Calculated properties

formula, symmetry, system, theory, computed energy gap [eV]
CrCo2PdN, P4/mmm, +0.8% uniaxial strain along [001], PBEsol+DMFT, 0.00
Sr2ZrIrO6, C2/m, at 6 GPa, AM05, 0.00
C12H11Cl3CoN6, P-1, at 3 GPa, HSE06+D3(BJ), 3.66
MgCdCl2, C2/m, -, HSE06, 0.43
ordered Ge0.75Sn0.25Se0.5Te0.5, P4mm, -0.8% uniaxial strain along [110], WC, 0.32
Hg2NBr, P63/mmc, -, DSH+SOC, 2.70
Tl2PbF2I4, I4/mmm, -, rev-vdW-DF2, 0.36
cubic cesium manganese trichloride, -, -, HSE06, 5.28
ordered TiSe0.25Te1.75, Pm, -, vdW-DF-cx, 0.00
RuPd3Ir2Si3, Amm2, -, PBEsol, 0.00
W2Ta2C3, C2/m, -, r2SCAN, 0.00
NiAs-type niobium monosulfide, -, started as NiAs type, HSE06, 0.00
Cr2Cu2SbS6, C2/m, spins parallel, HSEsol, 0.54
Lu2CuN3, Immm, -, PBEsol, 0.00
Zr2TaTe6, C2/m, -, HSE06+D3(BJ), 0.00
PbSn4MgSe6, P2/m, -, r2SCAN, 0.00